rhombohedral Fe2AlGa3O8 (space group R-3m) by r²SCAN (remark: not the ground state; doubtful: the run may have ended in a false, metastable or unconverged electronic or spin state) -> lowest optical phonon frequency at Γ (imaginary shown as negative) -348.1 1/cm
rhombohedral BaSbO3 (space group R-3), (11-20)-plane biaxial strain: -0.75% by HISS+SOC -> lowest optical phonon frequency at Γ (imaginary shown as negative) 37.99 1/cm
trigonal Al4As3Sb (space group P3m1) by SG4 -> lowest optical phonon frequency at Γ (imaginary shown as negative) 41.33 1/cm
monoclinic MgPbS2 (space group C2/m) by PBEsol -> lowest optical phonon frequency at Γ (imaginary shown as negative) 39.05 1/cm, average electronic part of the relative permittivity 9.461, polarization-averaged long-wavelength refractive index 3.076
rhombohedral Zr2Ir3Ga2 (space group R-3m) by PBEsol -> lowest optical phonon frequency at Γ (imaginary shown as negative) 60.36 1/cm
hexagonal Ti2S (space group P63/mmc) by PET-OMAD-S (machine-learned potential) -> lowest optical phonon frequency at Γ (imaginary shown as negative) 108.3 1/cm
hexagonal CuSnAs (space group P63mc) by HSE06 -> lowest optical phonon frequency at Γ (imaginary shown as negative) 17.54 1/cm
orthorhombic Be2Zn2STe3 (space group Pmm2) by PET-MAD-S 1.6 (machine-learned potential) -> lowest optical phonon frequency at Γ (imaginary shown as negative) 54.14 1/cm